Computed values

* Mg2CuGa (space group P21/m): r2SCAN average volume of magnesium atoms by Bader partitioning 7.0 Å³, average volume of copper atoms by Bader partitioning 26.1 Å³, average volume of gallium atoms by Bader partitioning 29.0 Å³
* SrPb5Br12 (space group C2/m): r²SCAN+rVV10 average volume of strontium atoms by Bader partitioning 19.5 Å³, average volume of lead atoms by Bader partitioning 25.5 Å³, average volume of bromine atoms by Bader partitioning 40.1 Å³
* HfTiFe2 (space group P4/mmm): r2SCAN average volume of hafnium atoms by Bader partitioning 13.2 Å³, average volume of titanium atoms by Bader partitioning 9.7 Å³, average volume of iron atoms by Bader partitioning 16.5 Å³
* Ru2FeAl (space group P4/mmm): r2SCAN average volume of ruthenium atoms by Bader partitioning 18.6 Å³, average volume of iron atoms by Bader partitioning 10.1 Å³, average volume of aluminum atoms by Bader partitioning 4.8 Å³
* Ca2Rh3Ir2B4 (space group Fmmm): r2SCAN average volume of calcium atoms by Bader partitioning 12.8 Å³, average volume of rhodium atoms by Bader partitioning 17.7 Å³, average volume of iridium atoms by Bader partitioning 18.5 Å³, average volume of boron atoms by Bader partitioning 8.8 Å³
* ScCo6Ge6 (space group P-62m): r2SCAN average volume of scandium atoms by Bader partitioning 10.3 Å³, average volume of cobalt atoms by Bader partitioning 11.4 Å³, average volume of germanium atoms by Bader partitioning 14.7 Å³
* GdScZn4 (space group P6/mmm): r2SCAN average volume of gadolinium atoms by Bader partitioning 19.8 Å³, average volume of scandium atoms by Bader partitioning 11.7 Å³, average volume of zinc atoms by Bader partitioning 20.4 Å³
* LiMgPd2In2 (space group P-3m1): r2SCAN average volume of lithium atoms by Bader partitioning 3.5 Å³, average volume of magnesium atoms by Bader partitioning 6.2 Å³, average volume of palladium atoms by Bader partitioning 24.4 Å³, average volume of indium atoms by Bader partitioning 21.8 Å³
* Ca5Rh (space group C2/m): r2SCAN average volume of calcium atoms by Bader partitioning 27.0 Å³, average volume of rhodium atoms by Bader partitioning 63.6 Å³
* CaAu2Al5 (space group Immm): r2SCAN average volume of calcium atoms by Bader partitioning 14.3 Å³, average volume of gold atoms by Bader partitioning 37.0 Å³, average volume of aluminum atoms by Bader partitioning 12.5 Å³
* Rb2Sr2UO6 (space group C2/m): r2SCAN average volume of rubidium atoms by Bader partitioning 26.8 Å³, average volume of strontium atoms by Bader partitioning 17.6 Å³, average volume of uranium atoms by Bader partitioning 14.5 Å³, average volume of oxygen atoms by Bader partitioning 17.9 Å³
* NaPrSe2 (space group R-3m): r²SCAN+rVV10 average volume of sodium atoms by Bader partitioning 9.7 Å³, average volume of praseodymium atoms by Bader partitioning 20.6 Å³, average volume of selenium atoms by Bader partitioning 39.5 Å³
* C10H20I2N2O2Si2 (space group P21/c): r²SCAN+rVV10 average volume of nitrogen atoms by Bader partitioning 11.0 Å³, average volume of hydrogen atoms by Bader partitioning 6.7 Å³, average volume of silicon atoms by Bader partitioning 4.8 Å³, average volume of carbon atoms by Bader partitioning 10.5 Å³, average volume of oxygen atoms by Bader partitioning 16.2 Å³, average volume of iodine atoms by Bader partitioning 51.1 Å³
* RbMoO2F3 (space group Imma): r2SCAN average volume of rubidium atoms by Bader partitioning 27.4 Å³, average volume of molybdenum atoms by Bader partitioning 9.0 Å³, average volume of oxygen atoms by Bader partitioning 18.3 Å³, average volume of fluorine atoms by Bader partitioning 15.0 Å³
* K2AsTe2 (space group Pnma): r²SCAN+rVV10 average volume of potassium atoms by Bader partitioning 23.2 Å³, average volume of arsenic atoms by Bader partitioning 28.3 Å³, average volume of tellurium atoms by Bader partitioning 53.6 Å³
* Na2B29 (space group Imm2): r2SCAN average volume of sodium atoms by Bader partitioning 7.6 Å³, average volume of boron atoms by Bader partitioning 8.1 Å³